DFT-r2SCAN predicts that a Pt_Si center in elemental silicon-I (charge state q = 0) (remark: rough, as its electronic state depends on the k-points; rough, as an atom is too loosely held to be harmonic) has a k_stretch(Pt–Si) for the 3 nearest Si atoms of 8.5 eV/Å² and a k_stretch(Pt–Si) for the 4th nearest Si of 9.3 eV/Å².